Simulation summary

At the DFT-r2SCAN level, rhombohedral SrIrZn₂ in R3m (-3% biaxial strain in the (0001) plane) shows an out-of-plane strain normal to (0001) of 1.787 %.
According to DFT-r2SCAN, Cu3Sn in P63/mmc (-1% biaxial strain in the (0001) plane) has an out-of-plane strain normal to (0001) of 0.920 %.
At the DFT-r2SCAN level, trigonal Ga₂AlPAs₂ in P3m1 (-0.75% biaxial strain in the (0001) plane) shows an out-of-plane strain normal to (0001) of 0.347 %.
According to DFT-r2SCAN, trigonal CrHfAs₂ in P3̄m1 (+2% biaxial strain in the (0001) plane) has an out-of-plane strain normal to (0001) of -1.468 %.
According to DFT-r2SCAN, rhombohedral BeZnTe₂ in R3m (+3% biaxial strain in the (0001) plane) has an out-of-plane strain normal to (0001) of -1.419 %.
According to DFT-r2SCAN, trigonal In₂AlN₃ in P3m1 (-3% biaxial strain in the (0001) plane) has an out-of-plane strain normal to (0001) of 1.655 %.
At the HSE06+D3 level, trigonal Li₂H₆PtO₆ in P3̄ (-0.75% biaxial strain in the (0001) plane) shows an out-of-plane strain normal to (0001) of 0.402 %.
At the DFT-HSE06 level, rhombohedral Cd₄Zn₃S₆Se in R3m (-1% biaxial strain in the (0001) plane) shows an out-of-plane strain normal to (0001) of 0.719 %.
At the DFT-r2SCAN level, rhombohedral Al₅P₂AsSb₂ in R3m (-2% biaxial strain in the (0001) plane) shows an out-of-plane strain normal to (0001) of 1.004 %.
At the DFT-r2SCAN level, trigonal Th₂NAsO in P3m1 (+1% biaxial strain in the (0001) plane) shows an out-of-plane strain normal to (0001) of -0.762 %.
According to DFT-PBEsol, AlB2-type ScB₂ (+1.6% biaxial strain in the (0001) plane) has an out-of-plane strain normal to (0001) of -0.590 %.
According to DFT-r2SCAN, KSrCO3F in P-6m2 (-1% biaxial strain in the (0001) plane) has an out-of-plane strain normal to (0001) of 0.349 %.
At the DFT-r2SCAN level, trigonal Ba₃Zr₂PbO₉ in P3̄m1 (-1.5% biaxial strain in the (0001) plane) shows an out-of-plane strain normal to (0001) of 1.158 %.
At the r²SCAN+D3(BJ) level, rhombohedral TaS₂ in R3̄m (-0.8% biaxial strain in the (0001) plane) shows an out-of-plane strain normal to (0001) of 0.301 %.
According to r²SCAN+D3(BJ), trigonal SiP in P3̄m1 (-1% biaxial strain in the (0001) plane) has an out-of-plane strain normal to (0001) of 0.859 %.
According to DFT-r2SCAN, CaO in P63/mmc (+1.5% biaxial strain in the (0001) plane) has an out-of-plane strain normal to (0001) of -0.267 %.
At the DFT-r2SCAN level, rhombohedral Al₄P₂AsSb in R3m (+3% biaxial strain in the (0001) plane) shows an out-of-plane strain normal to (0001) of -1.384 %.
At the DFT-r2SCAN level, rhombohedral CoPt₂NiSi₂ in R3m (+1.5% biaxial strain in the (0001) plane) shows an out-of-plane strain normal to (0001) of -2.236 %.
According to r²SCAN+D3(BJ), trigonal ordered Hf₀.₅Ti₀.₅S₂ in P3̄m1 (+3.6% biaxial strain in the (0001) plane) has an out-of-plane strain normal to (0001) of -1.683 %.
At the r²SCAN+rVV10 level, trigonal Hf₃PtS₃Se₅ in P3m1 (+2% biaxial strain in the (0001) plane) shows an out-of-plane strain normal to (0001) of -1.368 %.
At the DFT-r2SCAN level, Ga2AlBSb4 in P3m1 (-2% biaxial strain in the (0001) plane) shows an out-of-plane strain normal to (0001) of 0.727 %.
According to r²SCAN+D3(BJ), rhombohedral GaS in R3m (+3% biaxial strain in the (0001) plane) has an out-of-plane strain normal to (0001) of -1.875 %.
According to DFT-r2SCAN, W2GaC in R3m (+2.4% biaxial strain in the (0001) plane) has an out-of-plane strain normal to (0001) of -2.678 %.
At the DFT-HSE06 level, trigonal In₂Al₄P₃As₃ in P3m1 (-2% biaxial strain in the (0001) plane) shows an out-of-plane strain normal to (0001) of 1.085 %.